DFT results

Formula, Functional, Lowest Γ-point phonon frequency excluding acoustic modes (imaginary reported as negative) [cm⁻¹]
4H-Cu, AM05, 88.35